{"compound": "ordered Hf0.5Zr0.5O2", "space_group": "Pc", "system": "La incorporated on the Zr sublattice, total magnetic moment 3 μB for q = +2 and 2 μB for q = +1", "method": "DD-r2SCAN", "remark": "the same atoms are lower as another defect; the spin is unsure; the host also self-traps holes; from an extrapolated curve; such barriers missed their lab check, and real ones can be far lower", "classical capture barrier from the configuration-coordinate curves (hole capture at charge +1) [eV]": 0.03, "Marcus capture barrier (hole capture at charge +1) [eV]": 0.04}
{"compound": "bare β-Ga2O3 (010) surface", "system": "F atom (bonded to 2 Ga of the surface) of reacted MoF6 (split into F4Mo (on Ga and O) and 2 × F (on Ga)), θ = 0.73 nm⁻²", "method": "r2SCAN+rVV10", "remark": "the surface is metastable, as it has a lower form; other products may be lower", "shortest bond length F-Ga (to the surface) [Å]": 1.88, "longest bond length F-Ga (to the surface) [Å]": 1.91, "height above the adsorbate-free surface's top heavy atom [Å]": 1.0}
{"compound": "α-SiO2(0001) (quartz) with 9.7 geminal Si–OH groups per nm²", "system": "C atom (in C6H20AlN3; bonded to 3 H and N; C-N 1.48 Å; one of 5 alike) of reacted Al(NMe2)3 (turned into C6H20AlN3 (with H2 from the slab, on O)), θ = 0.70 nm⁻²", "method": "PBEsol ΔSCF on r2SCAN+rVV10 geometries", "remark": "its lab check passed, but had no case like this; other products may be lower", "core-level C 1s binding energy (from the vacuum level of the adsorbate-free surface, calibrated to one measured line) [eV]": 292.14}
{"compound": "Ni2Al3 intermetallic", "space_group": "P-3m1", "system": "D5₁₃ lattice, pulled along [10-10], other five stress components held at zero", "method": "RPBE", "remark": "the same calculation in r2SCAN missed its lab check", "ideal tensile strength (first peak of the true stress) [GPa]": 16.6}
{"compound": "CH3CH(CH3)OH* → CH3CH(CH3)O* + H* step on the (0001) facet of Ru precovered with 1.3 DMBD per nm²", "system": "1.59 nm² cell, dmbd: 2,3-dimethylbutadiene", "method": "optB88-vdW//rev-vdW-DF2", "remark": "the same calculation in rev-vdW-DF2 missed its lab check on clean surfaces' barriers; any barrier to entering the layer is left out", "energy of the transition state relative to the gas-phase reactant [eV]": -0.37}
{"compound": "indium gallium zinc oxide (InGaZnO4)", "space_group": "P2/m", "system": "Si incorporated on the Ga sublattice next to antisite Zn on the Ga sublattice, ordered cation arrangement, net magnetization 1 μB (q = +1), 0 μB (q = 0)", "method": "r2SCAN + one-dimensional multiphonon theory with HSE06 coupling", "remark": "one charge would lose its carrier to a band; from an extrapolated curve; such values missed their lab check badly, and real capture can be far faster", "direct multiphonon capture cross-section at 300 K (hole capture at charge 0) [cm²]": 4.5e-18}
{"compound": "breaking of the Sn-O bond in a cluster model of SnO2, SnF3-OSn(OH)3, on reaction with F⁻ in the aqueous phase", "system": "plus 3 explicit H2O, etchant conc. 1 M, route beginning with attachment of the incoming group to the metal", "method": "ωB97M-V/SMD//B3LYP-D4", "remark": "this method missed its lab check; includes the metal's uptake of water; the metal may hold too few waters; forms with a further bridge, which can be much lower, were left out", "Gibbs energy of the reactant complex relative to the separated reactants (25 °C) [kJ/mol]": -158.9, "Gibbs energy of the first transition state relative to the separated reactants (Sn-F forms and H transfer, 25 °C) [kJ/mol]": -119.8, "Gibbs energy of the intermediate relative to the separated reactants (with the bond whole and a new group other than water on the metal, 25 °C) [kJ/mol]": -204.9, "Gibbs energy of the product complex relative to the separated reactants (25 °C) [kJ/mol]": -166.2}
{"compound": "aluminum nitride (AlN)", "system": "Mg incorporated on the Al sublattice next to Zr incorporated on the Al sublattice, charge +1, spin 1/2, about Cs symmetry, nucleus: Zr with 5 N at 2.03 to 2.91 Å, part of the defect, 5.03 Å from the atom with the most spin", "method": "HSE", "remark": "the isotropic part is numerically unsure by about 3 MHz; rough, as it's sensitive to the k-mesh; the isotropic part lacks core polarization", "principal ⁹¹Zr hyperfine value (smallest in size) [MHz]": -3.72, "principal ⁹¹Zr hyperfine value (middle in size) [MHz]": -3.85, "principal ⁹¹Zr hyperfine value (largest in size) [MHz]": -6.11}
{"compound": "Hf(OH)3I + H2O → Hf(OH)4 + HI (gas-phase protonolysis)", "method": "transition-state theory with Eckart tunneling on r2SCAN-D4//ωB97X-D3(BJ)", "remark": "the same calculation in ωB97M-V missed its lab check on rates", "log10 of the rate constant in cm³ molecule⁻¹ s⁻¹ (100 °C, high-pressure limit)": -14.9, "log10 of the rate constant in cm³ molecule⁻¹ s⁻¹ (200 °C, high-pressure limit)": -14.5, "log10 of the rate constant in cm³ molecule⁻¹ s⁻¹ (300 °C, high-pressure limit)": -14.2, "log10 of the rate constant in cm³ molecule⁻¹ s⁻¹ (400 °C, high-pressure limit)": -14.0}
{"compound": "In-Ga-O in the amorphous phase (In:Ga at. ratio 1:5)", "system": "Ga atom (with a share of the trapped electrons; neighbours O at 1.90, 1.91 and 1.95 Å; nearest metal Ga at 2.50 Å; 1.36 Å from the defect) at an O vacancy (charge 0; the missing O was bonded to 3 Ga; nearest metals Ga at 1.4 Å, Ga at 1.8 Å, Ga at 2.2 Å, Ga at 3.4 Å and Ga at 3.4 Å)", "method": "LAK on r2SCAN geometries", "remark": "such values missed their lab check; a learned potential made the glass", "quadrupole coupling C_Q of ⁷¹Ga [MHz]": -24.5, "field-gradient asymmetry η": 0.66}
{"compound": "perovskite KTaO3:Nb (2 Nb_Ta per 8 f.u.)", "system": "one quasi-random supercell, stress: none, space group: P4mm, pseudocubic axes: a ≤ b ≤ c", "method": "DFT-LDA", "remark": "the same calculation in r2SCAN+rVV10 missed its lab check; functionals disagree on how polar it is; the cell is polar, so this may be a frozen ferroelectric's response; the soft mode is very sensitive to the pseudopotentials", "soft-mode frequency along a [cm-1]": 39, "soft-mode frequency along b [cm-1]": 39, "soft-mode frequency along c [cm-1]": 84, "soft-mode share of the ionic permittivity along a": 0.79, "soft-mode share of the ionic permittivity along b": 0.79, "soft-mode share of the ionic permittivity along c": 0.28}
{"compound": "gallium nitride (GaN)", "space_group": "P6_3mc", "system": "nitrogen interstitial at an a-type edge dislocation threading along [0001], Burgers vector 1/3⟨11-20⟩, line along [0001], glide plane (1-100), core structure: 5/7 ring, one defect per 10.4 Å of line", "method": "r²SCAN", "remark": "not checked against measurements", "transition level above the bulk valence band (+1/0, at the core) [eV]": 1.49}
{"compound": "bare NiSi(010), in the setting Pnma, whose b is the shortest axis", "system": "C atom (bonded to 3 H and N; one of 4 alike) of intact adsorbed W(NtBu)2(NMe2)2, coverage 0.44 per nm²", "method": "r2SCAN ΔSCF on r2SCAN+rVV10 geometries", "remark": "not checked against measurements; the thin slab distorts; the surface is metastable, as it has a lower form; partly dissociated, with a bond stretched by over 18%", "core-level C 1s binding-energy shift (relative to C bonded to 3 H and N in gaseous W(NtBu)2(NMe2)2, after adding the adsorbate-free surface's work function) [eV]": -0.64, "initial-state part of the C 1s shift (relative to C bonded to 3 H and N in gaseous W(NtBu)2(NMe2)2, after adding the adsorbate-free surface's work function) [eV]": 1.42, "final-state (screening) part of the C 1s shift (relative to C bonded to 3 H and N in gaseous W(NtBu)2(NMe2)2, after adding the adsorbate-free surface's work function) [eV]": -2.06}
{"compound": "cubic Y2O3", "space_group": "Ia-3", "system": "Cu on Y's site, charge -1, spin 1/2, on the Y site with 6 O at a mean 2.28 Å, about C1 symmetry, nucleus: Cu with 4 O at 1.96 to 2.13 Å, part of the defect and with the most spin", "method": "r2SCAN on HSE06 geometries", "remark": "transition-metal guests' couplings missed their lab check; the orbital term is left out, and may be large", "axial ⁶³Cu hyperfine coupling b (A∥ = a + 2b) [MHz]": -237}
{"compound": "Ge(100)-(2×1):H,OH (one OH and one H per dimer, every OH on the same side of the row) after substituting Cl for 3.1 OH per nm²", "system": "removal of one surface atom as GeCl(g), 1.28 nm² slab cell", "method": "r2SCAN+rVV10", "remark": "not checked against measurements; an upper bound", "removal energy (at the easiest site found, with any ligands taken from the surface) [eV]": 5.08}
{"compound": "Si(100)-(2×1) with Cl-saturated dimers (1 Cl on each dimer Si)", "system": "recoil ejection of Si from the surface, kick along the outward normal to Si, 4 Si-Si bonds to the surface, 3.15 Å below the highest atom, 1.18 nm² cell at 0 K, one trajectory at 13.44 eV recoil", "method": "r2SCAN molecular dynamics", "gain in potential energy (at 5.71 fs) [eV]": 1.55, "gain in potential energy (at 12.03 fs) [eV]": 4.07, "gain in potential energy (at 17.96 fs) [eV]": 5.15, "gain in potential energy (at 25.81 fs) [eV]": 6.47, "gain in potential energy (at 34.89 fs) [eV]": 7.83, "gain in potential energy (at 45.49 fs) [eV]": 8.31}